Simulation summary

According to LDA, orthorhombic Fe2MnPtNi4 (space group Pmm2) has a density of states within about 0.4 eV of the Fermi level of 1.135 states/eV per atom, a spin polarisation near the Fermi level of -20.40 % and a largest spin moment on one atom of 2.784 μB.
At the PBE level, V_{Zr} (q = 0) in tetragonal HfZrO4 (space group I4_1/a) (24-atom cell) shows a mean outward shift of the defect site's first shell of neighbours of 0.134 Å and a largest shift of a host atom of 0.187 Å.
According to MACE-MPA-0 (machine-learned potential), Pt2GeSi (space group P21/m) has an energy of formation of -0.60 eV/atom.
At the PBEsol level, cubic TaNbCo4 (space group F-43m) shows a density of states within about 0.4 eV of the Fermi level of 1.440 states/eV per atom, a spin polarisation near the Fermi level of -7.15 % and a largest spin moment on one atom of 0.258 μB.
According to PBEsol, an orthorhombic MnFeNi(110) slab (space group Pmmm) (6.0 Å film) (remark: doubtful) has a density of states within about 0.2 eV of the Fermi level of 1.060 states/eV per atom, a spin polarisation near the Fermi level of -19.75 % and a largest spin moment on one atom of 2.767 μB.
According to PBEsol, a monoclinic CoIr2(001) slab (space group C2/c) (10.8 Å film) has a work function of 5.46 eV.
At the AM05 level, V_{Sb} (q = 0) (site 2 of 3) in a sheet of BiSb3Te6 (20-atom cell) (remark: doubtful) shows a work function of 5.00 eV.
At the rev-vdW-DF2 level, As_{Se} (site 2 of 3) in trigonal TaMoSSe3 (space group P3m1) (under +1% of biaxial strain in the (0001) plane, 8.33% As) shows a density of states within about 0.4 eV of the Fermi level of 0.415 states/eV per atom.
According to PBE, a sheet of Ge2SSe (space group P21/m) (2 layers) has a mean electron mass of 0.24 m_e.
At the r2SCAN level, Sb_{Sn} (site 2 of 2) in hexagonal Ag3Au3Sn2 (space group P-6m2) (1 in 6) shows a lattice constant a of 6.088 Å, a lattice constant c of 4.759 Å, a mean distance from the doped site to its 12 nearest neighbours of 3.033 Å and a change in volume per atom of 0.513 %.
At the PBE+D4 level, the (10-10) surface of Al5InSb6 (space group P31m) (13.1 Å film) (remark: doubtful: it includes the strain energy of another functional's geometry) shows a surface energy of 0.67 J/m2.
At the MACE-MPA-0 (machine-learned potential) level, a neutral Mg interstitial in MgZn3O4 (space group P3m1) (32-atom cell, from the pure elements) shows a defect formation energy of 1.69 eV.
At the LDA level, a sheet of hexagonal GeC (space group P6_3/mmc) (2 layers) shows an electron affinity of 3.86 eV.
According to r2SCAN, tetragonal TaMoCo6 (space group P4/mmm) has a density of states within about 0.4 eV of the Fermi level of 0.787 states/eV per atom.
According to LAK, Bi_{Sn} in cubic MgCu4Sn (space group F-43m) (1 in 4) (remark: doubtful: it includes the strain energy of another functional's geometry) has a substitution energy of 0.79 eV.
According to PBEsol, cubic CsRb3H4 (space group Pm-3m) has a density of 2.976 g/cm³, a mean distance to the nearest neighbour of 3.016 Å, a lattice constant a of 6.032 Å, a mean distance from Cs to its 6 nearest neighbours of 3.016 Å and a mean distance from Rb to its 6 nearest neighbours of 3.016 Å.